| Formula | Case | Method | Remark | Result |
|---|---|---|---|---|
| perovskite compound CaZrO3 | Pnma, stress-free, axes a_pc ≤ b_pc ≤ c_pc | DFT (PBEsol) | - | lattice constant a 3.987 Å; lattice constant b 3.994 Å; lattice constant c 3.994 Å; volume per formula unit 63.56 Å³ |
| the (10-12)[1-210] symmetric tilt grain boundary in hcp Re | - | LAK + Landauer transport | the same calculation in r2SCAN missed its lab check | specific resistance 0.701 fΩ m²; mean electron reflection probability 46.7 %; Landauer conductance per area 0.6652 ×10¹⁵ S/m² |
| AlN(10-10), with one NH2 on each top Al and one H on each top N | Hf atom (in C9H24HfN3; bonded to 3 N, and to 2 N of the surface) of the adsorbed product of the step N-H* + Hf(NEtMe)4 → N-Hf(NEtMe)3* + HNEtMe, coverage 1.08 per nm² | HSE06 ΔSCF on r²SCAN+rVV10 geometries | its lab check passed, but had no case like this; its calibration, in a metal, may not carry over; the product may have lower forms; less sure for a transition metal in a compound | core-level Hf 4f7/2 binding energy (from the vacuum level of the adsorbate-free surface, calibrated to one measured line) 19.03 eV |
| O absorbed interstitially just beneath the NiSi(111) surface with Ni/Si termination | axes b < a < c, the most weakly bound atom of an adsorbed layer of 10.4 O atoms/nm² (8 per cell), with the others left on the surface, most stable site up to 2.15 Å deep | rev-vdW-DF2 | the layer reconstructs the surface, and other reconstructions may be lower; metastable, as a structure with another adatom moved lies lower | largest displacement of a host atom (in the cell, from all its O atoms together) 1.92 Å; strain energy of the host lattice (in the cell, from all its O atoms together) 5.52 eV |